Simulation summary

At the DFT (r2SCAN) level, the V_{O}–F_{O} complex in HZO (HfZrO4) in Pc (orthorhombic (polar), alternately stacked (001) planes of Hf and Zr, defect charge -3, first site: O–Hf 2.04–2.13 Å (×2) and O–Zr 2.17 Å (×1), second site: O–Zr 2.04–2.16 Å (×2) and O–Hf 2.13 Å (×1)) shows a Bader charge of O (one atom 3.9 Å from the defect's centre) of -1.33 e, a Bader charge of O (one atom 4.2 Å from the defect's centre) of -1.33 e, a Bader charge of O (one atom 4.5 Å from the defect's centre) of -1.34 e and a Bader charge of O (one atom 5.2 Å from the defect's centre) of -1.34 e.
At the HSE06 on r2SCAN geometries level, a Ga atom (neighbours O at 1.86, 1.89 and 1.89 Å; nearest metal Ga at 2.80 Å; 1.6 Å from the defect) with the most spin in its sphere at an O vacancy (charge +1; the missing O was bonded to 3 Ga; nearest metals Ga at 1.6 Å, Ga at 1.8 Å, Ga at 2.1 Å, Ga at 3.2 Å and Ga at 3.9 Å) in amorphous In-Ga oxide (In:Ga = 1:5) (remark: not checked against measurements; a learned potential made the glass; this method's Ga and In couplings were 30 to 70% too small in two measured radicals; the isotropic part lacks core polarization; this form is never the stable one in HSE06) shows an isotropic ⁶⁹Ga hyperfine coupling of 1588 MHz, a principal ⁶⁹Ga hyperfine value (smallest in size) of 1520 MHz, a principal ⁶⁹Ga hyperfine value (middle in size) of 1524 MHz and a principal ⁶⁹Ga hyperfine value (largest in size) of 1722 MHz.
At the r2SCAN+rVV10 level, a gain peak (mostly the antisymmetric deformation of CH3 bonded to N; the higher in wavenumber of 2 such) in the infrared difference spectrum (after less before, reacting groups only, field normal to the surface, 20 cm-1 line width) of the step O-H* + SiMe2(NMe2)2 → O-SiMe(NMe2)2* + CH4 on a-SiO2 (4.1 OH/nm²) (cell area 1.5 nm²) (remark: not checked against measurements; one small patch, and a learned potential made the glass; the product may have lower forms) shows an infrared intensity gained (per cell, as that of one line of the same height) of 6.6 km/mol.
According to hybrid DFT (HSE06), tetragonal (P42/nmc) Hf0.5Zr0.5O2 with Y on 12.5% of the cation sites, Ti on 6.25% of the cation sites and compensating vacancies on 3.12% of the O sites (stress-free, one quasi-random Hf13Zr13Y4Ti2O62 cell) (remark: the same calculation in r2SCAN+rVV10 missed its lab check; the tetragonal cell is distorted, and is tetragonal only on average) has a mean static permittivity (at fixed strain) of 30.9, a lowest principal static permittivity (at fixed strain) of 21.3, a middle principal static permittivity (at fixed strain) of 33.8 and a highest principal static permittivity (at fixed strain) of 37.6.
At the ωB97M-V//ωB97X-D3(BJ) level, the gas-phase dissociative electron attachment e⁻ + Zr(CF3)Cl3 → ZrCl3⁻ + CF3 (remark: not checked against measurements; a ground state's spin is unsure) shows a thermochemical threshold energy at 0 K of 1.41 eV.
At the optB88-vdW//r2SCAN+rVV10 level, the reaction N-H* + HfCl4 → N-HfCl3* + HCl on amorphous Si2N2O substrate exposing 1.7 NH2, 3.4 OH and 3.4 NH sites per square nanometer (1.18 nm² supercell) (remark: not checked against measurements; its edge-sharing tetrahedra may be unusually reactive; one patch of a glass that a learned potential made; the slab has a lower form) shows a reaction energy (from the separated reactants to the adsorbed products) of -0.59 eV, a reaction energy (from the separated reactants to the separated products) of -0.14 eV and a desorption energy of the gaseous product of 0.45 eV.
At the r2SCAN on HSE06 geometries level, the Si_{i} defect in β-silicon nitride (charge state -3, total spin S = 1/2, approx. point group C3h) shows a net spin on all the N atoms of 0.30 electrons and a net spin on all the Si atoms of 0.70 electrons.
At the r2SCAN+rVV10 level, one Re atom on free-standing monolayer 1T-HfS2 with two S vacancies, one in each face and as close as they can be (remark: this method missed its lab check; a second code binds it more weakly) shows a binding energy (at its deepest site, against the free atom, positive if bound) of 5.66 eV and an energy relative to the free atom (at the transition state for passing through) of -4.28 eV.
According to r2SCAN+rVV10, tetragonal P42/nmc ZrO2 (epitaxially strained to the (011) plane of the polar phase at -1% biaxial strain, in its own lowest-energy orientation) (remark: not checked against measurements) has a mean optical permittivity of 5.10.
At the rev-vdW-DF2 level, the reaction CH3CH2OH* → CH3CHOH* + H* on Ir(111) (remark: not checked against measurements) shows a reaction energy (each species adsorbed separately) of -0.24 eV.
At the HSE06 (relaxed in HSE06) level, amorphous indium gallium zinc oxide (In:Ga:Zn = 5:1:6 in atomic ratio) with interstitial oxygen (at a site where it rests at charge 0 as a peroxide ion, with O bonded to Ga at 1.88 Å, In at 2.37 Å, and O bonded to Zn at 2.01 Å, Zn at 2.12 Å, In at 2.36 Å, Fermi level at the conduction band minimum, against ½O2) (remark: a learned potential made the glass; not checked against measurements, and a related check on crystals missed; one site in one model) shows a formation energy (charge 0) of 1.38 eV.
At the hybrid DFT (HSE06) level, the Co_{Hf} defect in m-hafnia (charge +1, spin 1, about C1 symmetry, nucleus: O with 1 Co at 1.83 Å and 2 Hf at 2.11 to 2.16 Å, 1.83 Å from the atom with the most spin) (remark: a lower, rearranged state exists; the ground state is unsure) shows a net p spin on the atom (in its PAW sphere) of 0.019 electrons.
At the PBE0-D3(BJ)//ωB97X-D3(BJ) level, the gas-phase dissociative ionization e⁻ + SiCl2(OMe) → SiCl(OMe)⁺ + Cl + 2 e⁻ (remark: not checked against measurements) shows a thermochemical threshold energy at 0 K of 11.83 eV.
According to harmonic transition-state theory on RPBE//rev-vdW-DF2, the reaction SiH3OC(CH3)(CHC(CH3)(O))* → acac* + SiH3* on Mo(321) (acac: acetylacetonate) (remark: it probably has a faster way to split) has a log10 of the backward rate constant in s⁻¹ (300 °C, per site at unit coverages) of -1.1 and a log10 of the reaction probability per collision from the gas (300 °C) of 0.0.
According to transition-state theory on r2SCAN+rVV10, the reaction Si2H6 → SiH2(SiH3)* + H* (opening one of the surface's Si-Si bonds) on Si(100)-(2×1), with one Cl on each dimer atom (1.18 nm² cell, gas at 10 Pa) (remark: this method missed its lab check on sticking probabilities; a higher saddle may lie on the way; a lower, reacted state exists; the product can fall back, so it assumes a further step that takes 1 s; with estimated vibrations) has a log10 of the net rate per site in s⁻¹, ignoring competing reactions (150 °C) of -23.1, a log10 of the net rate per site in s⁻¹, ignoring competing reactions (250 °C) of -19.3, a log10 of the net rate per site in s⁻¹, ignoring competing reactions (350 °C) of -18.1 and a log10 of the net rate per site in s⁻¹, ignoring competing reactions (450 °C) of -17.4.
According to r2SCAN ΔSCF, an added Al atom (bonded to 5 O at 1.84 to 2.02 Å and 1 N at 2.04 Å; 2.0 Å into the amorphous Al2O3 from the electrode's outer plane) at Al on Ti's site (2.0 Å into the amorphous Al2O3 from the electrode's outer plane) in a stack of TiN(001)/a-Al2O3/TiN(001) stack with 5.2 extra O atoms per nm² (remark: atoms' shifts narrowly missed their lab check; one small model of the interface; the stack has a lower, rebuilt form; includes a wider rearrangement of the stack; atoms move off their sites; the shift's zero is unsure by a few tenths of an eV; the frozen core made Al's shifts 12% off in test molecules) has a core-level Al 2p binding-energy shift (relative to the mean line 3 to 5.5 Å from the metal in the amorphous Al2O3 without the defect) of 0.02 eV.